Simulation summary

We ran r²SCAN+D3(BJ) on Al$_3$ZnSc$_2$ (P6$_3$/mmc) and found that its mean density of states in a window of roughly ±0.4 eV centred on E$_F$ is 0.631 states/eV per atom. We ran mBEEF on Ag substituting for Rh in HfRhNi4 (F-43m) (1 in 4) and found that its mean density of states in a window of roughly ±0.4 eV centred on E$_F$ is 0.957 states/eV per atom. When a Pb-on-Mg substitution in MgSrBa$_2$ (P4/mmm) (1/8 substitution) is calculated with optPBE-vdW, the mean density of states in a window of roughly ±0.4 eV centred on E$_F$ is 1.283 states/eV per atom. When Sb substituting for Zr (6-fold site) in hexagonal ZrO (P-62m) (16.7% Sb) is calculated with HISS, the mean density of states in a window of roughly ±0.4 eV centred on E$_F$ is 0.201 states/eV per atom. We ran HSE06 on Ta$_2$Ge (I4/mcm) and found that its mean density of states in a window of roughly ±0.4 eV centred on E$_F$ is 0.441 states/eV per atom. We ran r2SCAN on a neutral missing Cu atom (site 3 of 4) in Cu$_9$NiPt$_2$ (Cmmm) (supercell of 24 atoms) and found that its mean density of states in a window of roughly ±0.4 eV centred on E$_F$ is 0.585 states/eV per atom. We ran HSE06 on Pt$_4$Mo (C2/m) and found that its mean density of states in a window of roughly ±0.4 eV centred on E$_F$ is 0.660 states/eV per atom. When ZnPt$_9$La$_3$B$_2$ (P$\bar{3}$m1) is calculated with r²SCAN+SOC, the mean density of states in a window of roughly ±0.4 eV centred on E$_F$ is 0.227 states/eV per atom. We ran HSE06 on a neutral Y-on-Cu antisite in CuNiY (Pmma) (supercell of 24 atoms) and found that its mean density of states in a window of roughly ±0.4 eV centred on E$_F$ is 0.493 states/eV per atom. We ran r2SCAN on a neutral missing Ni atom in Ni$_2$Si$_3$ (P6$_3$/mmc) (supercell of 40 atoms) and found that its mean density of states in a window of roughly ±0.4 eV centred on E$_F$ is 0.273 states/eV per atom. We ran OFR2 on TaTe2 (Cm) and found that its mean density of states in a window of roughly ±0.4 eV centred on E$_F$ is 0.620 states/eV per atom. When Si substituting for Al in Sc4Cu2GaAl (R-3m) (1 in 4) is calculated with r²SCAN+SOC, the mean density of states in a window of roughly ±0.4 eV centred on E$_F$ is 0.620 states/eV per atom. When a neutral missing O atom (next to 4 Cu) in ZnCu$_5$O$_8$ (F$\bar{4}$3m) (supercell of 28 atoms) is calculated with N12, the mean density of states in a window of roughly ±0.4 eV centred on E$_F$ is 0.615 states/eV per atom, the spin polarization ratio near the Fermi energy is 9.58 %, the net spin magnetisation per cell is 8.982 Bohr magnetons and the largest on-site spin moment is 0.688 Bohr magnetons. We ran WC on a Li-on-vanadium substitution in V$_2$ZnO$_4$ (I4$_1$/amd) (1/8 substitution) and found that its mean density of states in a window of roughly ±0.4 eV centred on E$_F$ is 0.382 states/eV per atom, its spin polarization ratio near the Fermi energy is 55.73 %, its net spin magnetisation per cell is 3.978 Bohr magnetons and its largest on-site spin moment is 1.732 Bohr magnetons. We ran PBEsol on the neutral Ru self-interstitial in Ir$_3$RuCa$_2$Si$_4$ (P$\bar{4}$m2) (supercell of 40 atoms) and found that its mean density of states in a window of roughly ±0.4 eV centred on E$_F$ is 0.409 states/eV per atom. When BiCo$_2$Nb$_6$Sb (Pm) is calculated with r2SCAN, the mean density of states in a window of roughly ±0.4 eV centred on E$_F$ is 0.710 states/eV per atom, the Voigt–Reuss–Hill shear modulus is 61.78 GPa, the Hill Young's modulus E$_H$ is 162.8 GPa, the mixing energy relative to Nb$_3$CoBi and Nb$_3$CoSb in the P21/m structure is 2.399 meV atom⁻¹, the Poisson's ratio from the Hill-averaged bulk and shear moduli is 0.317 and the polycrystalline P-wave velocity is 5.015 km s⁻¹. When a Ga-on-Zn substitution (next to 8 Zn) in Zn$_6$ScY (P4/mmm) (1/24 substitution) is calculated with PBEsol, the mean density of states in a window of roughly ±0.4 eV centred on E$_F$ is 0.312 states/eV per atom. When ZrHf$_2$CN$_2$ (C2/m) is calculated with r2SCAN, the mean density of states in a window of roughly ±0.4 eV centred on E$_F$ is 0.248 states/eV per atom. We ran HSE06 on a neutral missing Pd atom in PdIr$_9$W$_2$ (P4/mmm) (supercell of 48 atoms) and found that its mean density of states in a window of roughly ±0.4 eV centred on E$_F$ is 0.462 states/eV per atom. We ran r²SCAN+rVV10 on a Mo-on-vanadium substitution (site 1 of 2) in VSb$_2$Se$_4$ (P$\bar{1}$) (1/4 substitution) and found that its mean density of states in a window of roughly ±0.4 eV centred on E$_F$ is 0.344 states/eV per atom, its spin polarization ratio near the Fermi energy is 10.35 %, its net spin magnetisation per cell is 11.22 Bohr magnetons and its largest on-site spin moment is 2.573 Bohr magnetons. We ran BEEF-vdW on Al$_8$Ag$_8$Ca$_3$Sr (I4mm) and found that its mean density of states in a window of roughly ±0.4 eV centred on E$_F$ is 0.504 states/eV per atom. When a neutral missing Ga atom (next to 6 Ga and 6 Ti) in GaNbTiC (P$\bar{6}$m2) (supercell of 32 atoms) is calculated with HSE06, the mean density of states in a window of roughly ±0.4 eV centred on E$_F$ is 0.303 states/eV per atom. We ran HSE06 on a neutral missing Ti atom (15-fold site) in SnTi$_3$C (Cmcm) (supercell of 30 atoms) and found that its mean density of states in a window of roughly ±0.4 eV centred on E$_F$ is 0.506 states/eV per atom. We ran r2SCAN on a neutral missing Si atom (next to 4 Mo, 5 Si and 1 W) in Mo$_2$WNbSi$_8$ (I4/mmm) (supercell of 24 atoms) and found that its mean density of states in a window of roughly ±0.4 eV centred on E$_F$ is 0.374 states/eV per atom. When La$_5$Mg$_6$Sr (C2/m) is calculated with HSE06, the mean density of states in a window of roughly ±0.4 eV centred on E$_F$ is 0.863 states/eV per atom. When Ru6Al4SiGe (C2/m) is calculated with PBEsol, the mean density of states in a window of roughly ±0.4 eV centred on E$_F$ is 0.564 states/eV per atom and the mixing energy relative to Ru$_3$Al$_2$Si and Ru$_3$Al$_2$Ge in the Cmmm structure is 2.609 meV atom⁻¹. When Rh$_3$Te$_8$ (R$\bar{3}$) is calculated with HSE06, the mean density of states in a window of roughly ±0.4 eV centred on E$_F$ is 0.264 states/eV per atom. When Fe substituting for Bi in La2BiO2 (I4/mmm) (20% Fe) is calculated with vdW-DF-cx, the mean density of states in a window of roughly ±0.4 eV centred on E$_F$ is 0.382 states/eV per atom, the spin polarization ratio near the Fermi energy is -47.49 %, the net spin magnetisation per cell is 2.727 Bohr magnetons and the largest on-site spin moment is 3.220 Bohr magnetons. We ran HSE06+D3(BJ) on a neutral missing Sb atom in SbN$_2$Te$_2$ (P$\bar{1}$) (supercell of 35 atoms) and found that its mean density of states in a window of roughly ±0.4 eV centred on E$_F$ is 0.204 states/eV per atom. When NbZrGe$_2$Sb$_2$ (P4mm) is calculated with HSEsol, the mean density of states in a window of roughly ±0.4 eV centred on E$_F$ is 0.248 states/eV per atom. We ran MS-PBEl on Fe$_2$ScCP (Cmcm) and found that its mean density of states in a window of roughly ±0.4 eV centred on E$_F$ is 0.515 states/eV per atom. When a neutral Ti vacancy in TiTaWRu (P4mm) (32-atom cell) is calculated with PBEsol, the mean density of states in a window of roughly ±0.4 eV centred on E$_F$ is 0.675 states/eV per atom.